First-principles data

m-phase (P21/c) ZrO2 containing 6.25 at.% La on a cation basis and compensating V_O on 1.56% of the O sites, with La successively filling adjacent cation planes parallel to (001) of the polar phase, Zr30La2O63 periodic cell, no epitaxial constraint, relaxed lattice; PBEsol (remark: not checked against measurements); energy above the polar orthorhombic phase (Pca2_1) -24.7 meV per formula unit
hydroxylated α-Al2O3(0001), with 15.3 bridging OH per nm², reaction O-H* + O-SiH2(NEt2)* → (O)2SiH2* + HNEt2 (later ligand exchange; following O-H* + SiH2(NEt2)2 → O-SiH2(NEt2)* + HNEt2; the grafted Si is bonded to one O of the surface), 1.37 nm² cell; transition-state theory on r²SCAN+rVV10 (remark: this method missed its lab check on barriers; a higher saddle may lie on the way); common logarithm of the reaction rate constant over the barrier (s⁻¹) at T = 100 °C 2.6; common logarithm of the reaction rate constant over the barrier (s⁻¹) at T = 200 °C 4.6; common logarithm of the reaction rate constant over the barrier (s⁻¹) at T = 300 °C 5.9; common logarithm of the reaction rate constant over the barrier (s⁻¹) at T = 400 °C 6.8
water-solvated Ge(SiH3)F2-SiH3, dash indicates the target bond, before onset of attack; B3LYP-D4/C-PCM; internuclear distance of the scissile Ge–Si bond to the leaving group 2.411 Å
added Ag atom in a-Ta4N5, largest-void insertion with ionic relaxation, mean of the per-site values; RPBE on r²SCAN geometries (remark: the same calculation in r2SCAN missed its lab check; a learned potential made the glass; the glass settled further at some sites; some hops end in hardly any well; single hops understate the barrier to diffusion); smallest single-jump activation barrier 2.04 eV; solution energy at the easiest hop's saddle against bulk Ag 3.48 eV
t-Hf0.5Zr0.5O2 (space group P42/nmc) with 6.25% Sc on cation sites, 1.56% compensating V_O and 1.56% uncompensated V_O, each per O site, unstressed, disorder represented by a single Hf15Zr15Sc2O62 quasirandom cell; r²SCAN+rVV10 (remark: this method missed its lab check; linear only in small fields); mean static k value at fixed strain 43.4; smallest principal component of the clamped static dielectric tensor 19.7; intermediate principal static κ at fixed strain 45.8; largest principal static relative permittivity ε^S 64.8
bare Ru(0001) surface, reaction Ru(EtCp)2 → C14H17Ru* + H* (by C-H scission; Ru(EtCp)2 = bis(ethylcyclopentadienyl)ruthenium) at a full inhibitor layer of 1,2,4-triazole (bound by triazole → C2H3N3*; 3.8 per nm²), less one molecule per cell,, supercell area of 1.57 nm²; optB88-vdW//r²SCAN+rVV10 (remark: not checked against measurements); transition-state energy relative to the separated reactants -0.30 eV; E_a from the adsorbed state 0.91 eV; transition-state energy difference between the inhibited and uninhibited surfaces (inhibited − uninhibited, each at its best site) 1.38 eV; reaction energy to the adsorbed products, relative to the separated reactants -1.02 eV
Si0.5Ge0.5(100)(2×1)-H with all dimer atoms singly H-terminated, reaction Si-H* + ZnEt2 → Si-ZnEt* + C2H6 (ligand exchange on a hydrogen-ended surface), surface supercell of 1.22 nm²; ωB97M-V//r²SCAN+rVV10 with a CCSD(T) cluster correction (remark: not checked against measurements; one random arrangement of the alloy); precursor-state adsorption energy before reaction (negative = bound) -0.60 eV; E_rxn (separated products vs. separated reactants) -1.05 eV; reaction energy ΔE, separated reactants → adsorbed products (before desorption) -1.36 eV; E_des (product) 0.31 eV
dmbd adsorbed on Al-terminated RuAl(100), dmbd: 2,3-dimethylbutadiene; RPBE//rev-vdW-DF2 (remark: the same calculation in rev-vdW-DF2 missed its lab check on binding energies); harmonic-oscillator adsorption free energy at 10 Pa, 200 °C 0.45 eV; harmonic-oscillator adsorption free energy at 10 Pa, 300 °C 0.74 eV; harmonic-oscillator adsorption free energy at 10 Pa, 400 °C 1.02 eV
gas-phase reaction SbH2Br → SbH + HBr; PBE0-D3(BJ) (remark: not checked against measurements; the products need a change of spin); one-step enthalpic barrier at 298 K 196.3 kJ/mol; single-step entropy of activation, ΔS‡, at 298 K and 1 bar 10 J/(mol K)
the gas-phase reaction Si(CH3)3(OCH3) + cyclo[OSiH2OSiH2OSiH2OSiH2] → Si(CH3)3(OSiH2OSiH2OSiH2OSiH2OCH3), second reactant: a molecular model of a siloxane ring of four Si; surface modeled: silica; PBE0-D3(BJ)//ωB97X-D3(BJ) (remark: not checked against measurements); H(products) − H(reactants) at 298 K -29.2 kJ/mol
the aqueous half-reaction [Co(NH3)4(H2O)2]³⁺ + e⁻ ⇌ [Co(NH3)4(H2O)2]²⁺; LC-ωPBE-D3(BJ)/SMD//B3LYP-D4 with no outer waters and a literature proton hydration energy (remark: the same calculation in ωB97M-V/SMD missed its lab check; the method's mean absolute error on like measurements is 0.44 V); standard reduction potential vs. SHE 1.01 V
an adlayer of atomic P on Si-terminated hexagonal MoSi2(10-11), 1.07 nm² cell; rev-vdW-DF2 (remark: at best metastable in rev-vdW-DF2); surface work function at 16.9 adsorbates/nm² 4.66 eV; average Bader charge per adsorbate at a coverage of 16.9 nm⁻² -0.44 e
O-site N dopant in amorphous InGaZnO (In/Ga/Zn = 2/1/1), E_F at CBM, vs. ½N2 and ½O2, original O-site coordination: 1 Ga (1.87 Å) + 2 In (2.05, 2.14 Å); HISS (remark: a learned potential made the glass; not checked against measurements, and a related check on crystals missed; a single hole may be bound too weakly; one site in one model); energy required to form the defect in charge state 0 4.64 eV
a single Mo adatom on W(211); transition-state theory on r²SCAN+rVV10 with PBEsol's prefactor (remark: this method missed its lab check on barriers; the program warned about an electronic state; the slab's magnetism may be an artefact); jump rate per path in the next-easiest direction after the easiest at 25 °C 3.4e-35 s⁻¹; jump rate per path in the next-easiest direction after the easiest at 100 °C 8.8e-26 s⁻¹; jump rate per path in the next-easiest direction after the easiest at 250 °C 4.6e-15 s⁻¹; jump rate per path in the next-easiest direction after the easiest at 400 °C 4.1e-09 s⁻¹
ZB InP, P self-interstitial, charge +2, spin 1/2, about C3v symmetry, nucleus: In with 4 P at 2.55 to 2.57 Å, 5.76 Å from the atom with the most spin; PBEsol on HSE06 geometries (remark: this charge is never the stable one); Voronoi spin population of the atom 0.012 electrons
gas-phase dissociative ionization e⁻ + ZnMe(tBu) → ZnMe + tBu⁺ + 2 e⁻; PBE0-D3(BJ)//ωB97X-D3(BJ) (remark: not checked against measurements); 0 K thermochemical limit for the reaction 9.11 eV
otherwise bare amorphous HfO2 slab carrying 10.0 adsorbed HF per nm², cell area 1.20 nm²; r²SCAN+rVV10 (remark: a rebuilt layer, which a real surface needn't reach; from a provisional projection; one patch of a glass that a learned potential made); ⟨ICOHP⟩ of intact O–Hf back bonds, before modification, surface O sites taking up 1 added H -5.58 eV; final-state average ICOHP of the unbroken back bonds to Hf of surface O atoms having 1 added H neighbours -4.05 eV
the aqueous cleavage of the Ti-N bond of Ti(OH)3-NHTi(OH)3 (a cluster model of the oxidised surface of a nitride of Ti) by HF2⁻, 3 further explicit waters, etchant at 1 mol/L, a path on which the metal first binds the new group; B3LYP-D4/C-PCM (remark: this method missed its lab check; the metal has fewer neighbors than in many solids, so may react far more easily than its film; the metal may hold too few waters; ωB97M-V's barriers on metals are below measured ones; forms with a further bridge, which can be much lower, were left out); rise in G at 25 °C evaluated between the same two points as the ωB97M-V barrier 36.9 kJ/mol
TaC (Fm-3m, #225), brittle cleavage parallel to the (111) crystallographic plane, separated into stepped faces in a 6.31 Å by 6.31 Å, 60° simulation cell; r2SCAN (remark: not checked against measurements); relaxed W_sep (two-surface total, lowest-energy r2SCAN geometry found) 6.37 J/m2
the gas-phase dissociation SnCl3(OiPr) → SnCl2(OiPr) + Cl; B2GP-PLYP-D3(BJ)//ωB97X-D3(BJ) (remark: not checked against measurements); dissociation energy at 0 K 3.54 eV
CO2 adsorbed on CH3-terminated Si(111), with one CH3 on each top Si atom, not dissociated, surface concentration 0.87E14 cm-2; r²SCAN+rVV10 (remark: at best metastable, as a reacted form is lower in r2SCAN+rVV10); d_min(C_ads···H_surf), nonbonded 2.71 Å; largest C-O bond length change, adsorbed minus free molecule 0.001 Å
gaseous MoOCl(NH2)⁻, doublet, anion of: amidochlorooxomolybdenum; r²SCAN-D4//ωB97X-D3(BJ); electronic energy of the quartet relative to the doublet 0.14 eV
rutile TiO2 with 1 Al for Ti and 1 F for O in 8 formula units, lowest arrangement found, (101) film clamped to the lattice of RuO2, space group P1; r²SCAN+rVV10 (remark: not checked against measurements; for one orientation of the dopants); ECoN(Ti) 5.7; Δr_max(Ti) from the ideal site 0.21 Å; Δr_max(O) from the ideal site 0.09 Å; Δr_max(F) from the ideal site 0.10 Å
wurtzite Al0.67Sc0.33N with Ga on 8.33% of the cation sites, (0001) film at -1% biaxial strain, one quasi-random Al28Sc16Ga4N48 cell, single domain; PBEsol (remark: not checked against measurements); second-order elastic constant C11 300 GPa; second-order elastic constant C12 153 GPa; second-order elastic constant C13 133 GPa; second-order elastic constant C33 217 GPa; second-order elastic constant C44 86 GPa